crystal  space group  method  remark  magnetization M [μB per atom]
Dy2Hg2Sn intermetallic  P4/mbm, #127  r²SCAN  4f moments left out  0.00
lanthanum ruthenium iodide La2RuI  R-3m, #166  r²SCAN+rVV10  -  0.00
BaAl2F8  I-42m  r²SCAN  -  0.00
rubidium gallium selenide RbGaSe2  I4/mcm, #140  r²SCAN  -  0.00
Sc2BC2  I4/mmm, #139  r²SCAN+rVV10  -  0.00
zirconium tin boride Zr2SnB2  P-6m2, #187  r²SCAN  -  0.00
TiO(SO4)  Cc  r²SCAN  -  0.00
YbSnGe  Cmcm  r²SCAN  -  0.00
Li2PtH2  I4/mmm  r²SCAN+D4  -  0.00
silver palladium oxide Ag2PdO2  Immm, #71  HSE  -  0.00
AgAl2  I4/mcm  r²SCAN  -  0.00
WO2F2  Cmcm, #63  r²SCAN+rVV10  -  0.00
Ti2Au3Cd2 intermetallic  I4/mmm, #139  r²SCAN+rVV10  -  0.00
nickel copper gallium telluride Ni5CuGaTe2  I4mm, #107  r²SCAN  the magnetic order is undecided  0.00
InSn intermetallic  P213, #198  r²SCAN  -  0.00
Cs3ZnAlO4  C2  r²SCAN  -  0.00
LiMg2Pt intermetallic  Fm-3m, #225  GGA-PBEsol  -  0.00
ScBeAs  P63/mmc  r²SCAN  -  0.00
scandium ruthenium carbide ScRu3C  Pm-3m, #221  r²SCAN+rVV10  -  0.00
rubidium lithium iron fluoride Rb2LiFeF6  Fm-3m, #225  r²SCAN+U  -  0.00
ilmenite-type TaLiO3  -  r²SCAN+rVV10  -  0.00
SnI2  P-3m1  optB86b-vdW  -  0.00
lead zirconium telluride PbZrTe  P4/nmm, #129  r²SCAN  -  0.00
BaNb2O5  I41/amd  GGA-PBEsol  -  0.00
silver niobium oxide Ag2Nb4O11  Cmm2, #35  HSE  -  0.00
o-MAX AlMo2TiC2  -  GGA-PBEsol  -  0.00
Y2CI  P63/mmc, #194  r²SCAN+rVV10  -  0.00
barium niobium oxide BaNbO3  P63/mmc, #194  r²SCAN  -  0.00
Li8Hg intermetallic  P-31m, #162  r²SCAN  -  0.00
magnesium tantalum nitride MgTaN2  R-3m, #166  r²SCAN  -  0.00
Sn4O9P2  I41/a, #88  r²SCAN+rVV10  -  0.00
CsSbSe2  Cc, #9  r²SCAN  -  0.00